AlGa3InSb5 [Cm] by DFT-HSE06 (remark: doubtful: it includes the strain energy of another functional's geometry) => energy of mixing from InAl4Sb5 and InGa4Sb5 in the Imm2 structure 1.943 meV/atom